DFT results

Within DFT (r2SCAN), an In atom (with a share of the trapped electrons; neighbours O at 2.07, 2.11, 2.14 and 2.50 Å; nearest metal Ga at 2.78 Å; 1.57 Å from the defect) at an O vacancy (charge 0; the missing O was bonded to 2 In and 1 Ga; nearest metals In at 1.6 Å, Ga at 1.9 Å, In at 2.0 Å, Ga at 3.2 Å and Ga at 3.2 Å) in amorphous In-Ga-Zn oxide (In:Ga:Zn = 1:3:2) (remark: such values missed their lab check, which had only other elements; a learned potential made the glass) is found to have a C_Q(¹¹⁵In) of -167 MHz and an electric field gradient asymmetry parameter of 0.53. H interstitial near the amorphous HfO2/amorphous InGa3Zn2O8 interface (1.1 Å into the amorphous InGa3Zn2O8 from interface 1, bonded to 1 O at charge +1, bonded to 2 Zn at charge -1) was studied in TASK (remark: one site in one model; shallow levels aren't counted), where its stable defect charge from VBM to CBM of amorphous InGa3Zn2O8 equals 1 e. an 8-layer WS2 slab with the stacking sequence AbA BcB CaC AbA BcB CaC AbA BcB (sites lettered from the bottom, anions in capitals) was studied in rev-vdW-DF2 with spin-orbit coupling (remark: not checked against measurements), where its ΔV (electrostatic potential averaged over atomic sites, layer 2 − layer 1, counted from the bottom) equals -51.8 mV, its ΔV (electrostatic potential averaged over atomic sites, layer 3 − layer 2, counted from the bottom) equals -60.7 mV, its ΔV (electrostatic potential averaged over atomic sites, layer 4 − layer 3, counted from the bottom) equals -60.8 mV, its ΔV (electrostatic potential averaged over atomic sites, layer 5 − layer 4, counted from the bottom) equals -60.8 mV, its ΔV (electrostatic potential averaged over atomic sites, layer 6 − layer 5, counted from the bottom) equals -60.8 mV and its ΔV (electrostatic potential averaged over atomic sites, layer 7 − layer 6, counted from the bottom) equals -60.9 mV. Within ωB97M-V//PBE0-D3(BJ), the gas-phase reaction AlMe2Cl(PH3) → AlMe2Cl + PH3 (remark: this method missed its lab check) is found to have a reaction enthalpy for bond cleavage at 298 K of 45.2 kJ/mol, a reaction free energy at 298 K and 1 bar of 3 kJ/mol, a reaction free energy at 500 K and 1 bar of -25 kJ/mol and a reaction free energy at 700 K and 1 bar of -53 kJ/mol. Os3Sn7 [Im-3m, no. 229] (r2SCAN structure) was studied in LAK + Boltzmann transport with a constant relaxation time (remark: the same calculation in r2SCAN missed its lab check on Hall coefficients for a constant mean free path), where its ordinary low-field Hall coefficient RH at 295 K (negative for electrons) equals 10.3 ×10⁻¹⁰ m³/C. Within ωB97M-V//ωB97X-D3(BJ), gaseous AlCpCl (name: chloro(cyclopentadienyl)aluminium) is found to have an Al 3s character of the added electron's orbital after structural rearrangement of the anion of 58 %, an Al 3p character of the added electron's orbital after structural rearrangement of the anion of 17 %, a Cl 3p character of the added electron's orbital after structural rearrangement of the anion of 13 %, a C 2p character of the added electron's orbital after structural rearrangement of the anion of 8 % and a ⟨r²⟩^(1/2) of the extra electron's orbital in the rearranged anion of 2.0 angstrom. Within r²SCAN-D4/SMD//B3LYP-D4, the aqueous cleavage of the Si-Si bond of SiH(GeH3)(SiH3)-SiH3 (a cluster model of SiGe) by HF (3 further explicit waters, etchant at 1 mol/L, associative path) (remark: this method missed its lab check; in ωB97M-V/SMD it lies below a neighboring minimum, so is no barrier from that side) is found to have a G(TS1) − ΣG(isolated reactants) at 25 °C (Si–F bond formation and 2 H transfers) of 75.9 kJ/mol. La substituting for Hf at the 180° domain wall on (110) in ferroelectric orthorhombic (Pca2_1) Hf0.5Zr0.5O2 (with the tetragonal pattern reversed and the polar layers in register, cations ordered in planes that alternate along c, charge -1, defect at (0, 0, 0) of the non-polar parent's cell, one defect per 74 Å² of wall) was studied in LDA on r²SCAN+rVV10 geometries (remark: not checked against measurements; the wall slides freely from some places; the wall is held partway through a step, so it depends on the defects' spacing; uncorrected for its images' field, which can attract the wall), where its defect–domain-wall binding energy (positive = attractive) equals 0.139 eV. The reaction Si-O + HF → Si-F + H-O of one molecule with one Si-O bond in borosilicate glass (Si30B8O72 model, Si:B = 15:4) (at one 1.63 Å bond picked for a low product, with the attacked Si bonded to 4 O, and the leaving O to 1 B and 1 Si at an angle of 137° to the bond) was studied in transition-state theory on r²SCAN+rVV10 (remark: not checked against measurements; the glass is a bond-switching model; no tunnelling or back reaction), where its log10 of the pre-exponential factor in s⁻¹ at 25 °C, including the zero-point contribution equals 13.7, its log10 of the rate constant in s⁻¹ from the pre-reaction complex at 400 °C equals 6.5, its log10 of the reaction rate per bond in s⁻¹ at 400 °C, in equilibrium with the gas at 1 bar equals 1.5, its log10 of the pre-exponential factor in s⁻¹ at 400 °C, including the zero-point contribution equals 12.9, its log10 of the rate constant in s⁻¹ from the pre-reaction complex at 900 °C equals 9.0 and its log10 of the reaction rate per bond in s⁻¹ at 900 °C, in equilibrium with the gas at 1 bar equals 3.3. an isolated system of one neutral gallium atom and one neutral yttrium atom (lowest electronic state found, relative to the separate atoms) was studied in scalar-relativistic MP2 (remark: not checked against measurements; less sure, as one determinant describes the pair poorly), where its interaction potential at an internuclear distance of 2.4 Å equals -0.611 eV. atomic I adlayer on Ni/Si-terminated NiSi(111) (1.16 nm² cell) was studied in optB88-vdW//rev-vdW-DF2 (remark: not checked against measurements), where its E_f per adsorbate at 0.9 nm⁻² (average, referenced to I2(g)) equals -1.70 eV, its E_f per adsorbate at 1.7 nm⁻² (average, referenced to I2(g)) equals -1.71 eV, its E_f per adsorbate at 2.6 nm⁻² (average, referenced to I2(g)) equals -1.71 eV, its E_f per adsorbate at 3.5 nm⁻² (average, referenced to I2(g)) equals -1.56 eV, its E_f per adsorbate at 4.3 nm⁻² (average, referenced to I2(g)) equals -1.49 eV and its E_f per adsorbate at 5.2 nm⁻² (average, referenced to I2(g)) equals -1.43 eV. An In atom (bonded to 5 O; 3.38 Å from the defect) at an O vacancy holding one H (charge -1; as H on metal; the missing O was bonded to 2 In and 1 Ga; nearest metals Ga at 2.1 Å, Ga at 2.3 Å, In at 2.6 Å, In at 2.8 Å and In at 3.5 Å) in a-InGaZnO4 was studied in DFT (r2SCAN) (remark: such values missed their lab check, which had only other elements; a learned potential made the glass; it may ionize in a larger cell; metals trap two of the electrons, and in HSE06 such forms are almost never as stable as charge +1), where its C_Q(¹¹⁵In) equals -240 MHz and its electric field gradient asymmetry parameter equals 0.22. Si–Si bond rupture in aqueous medium with F⁻ as the etching species (silicon represented by the cluster Si(SiH3)(OH)F–SiH3) (3 further explicit waters, etchant at 1 mol/L, associative path) was studied in DLPNO-CCSD(T)/CBS//B3LYP-D4 plus ωB97M-V/SMD solvation (remark: this method missed its lab check; in ωB97M-V/SMD it lies below a neighboring minimum, so is no barrier from that side), where its ΔG‡(TS1) vs. separated reactants (Si–F formation, 25 °C) equals 14.8 kJ/mol. the third transition state in the aqueous cleavage of the Si-O bond of Si(NH2)(OH)2-OSiH3 (a cluster model of silicon oxynitride) by HF (3 further explicit waters, etchant at 1 mol/L, associative path; at this point: 3 H transfers) was studied in ωB97M-V/SMD//B3LYP-D4, where its Wiberg bond index of the Si–O bond to the leaving group equals 0.50, its charge of the central Si in Knizia's intrinsic atomic orbital scheme equals 1.84 e and its IAO-derived partial atomic charge on the O being displaced equals -0.98 e. Within PBE0-D3(BJ)//ωB97X-D3(BJ), the gas-phase dissociation GeCl3(SMe) → GeCl3 + SMe (remark: not checked against measurements) is found to have a dissociation energy at 0 K of 2.97 eV. The reaction O-SiMe3* + WF6 → O-WF5* + SiMe3F (inhibitor's displacement; following O-H* + SiMe3(NMe2) → O-SiMe3* + HNMe2; the grafted Si is bonded to one O of the surface) on α-cristobalite SiO2(101) with 4.9 single Si-OH groups per nm² (1.63 nm² cell) was studied in ωB97M-V//r²SCAN+rVV10 (remark: not checked against measurements), where its adsorption energy before reaction, E(adsorbed) − E(separated) equals -0.40 eV, its reaction energy from separated reactants to separated products equals -0.21 eV, its E_rxn with the gaseous product still adsorbed, relative to the separated reactants equals -0.76 eV and its energy required to desorb the gaseous product equals 0.55 eV.